Calculated properties

Sc3Sb2Se in Immm, (010) surface plane / r2SCAN / NH3 adsorption energy ΔE_ads in the molecular state from r2SCAN: -1.08 eV
CeSiO in R-3m, (10-14) surface plane / r2SCAN / NH3 adsorption energy ΔE_ads in the molecular state from r2SCAN: -0.81 eV
La4Sb2O in I4/mmm, (001) surface plane / r2SCAN / NH3 adsorption energy ΔE_ads in the molecular state from r2SCAN: -0.85 eV
Au3GaAl2 in P2_1/m, (11-1) surface plane / r2SCAN / NH3 adsorption energy ΔE_ads in the molecular state from r2SCAN: -1.18 eV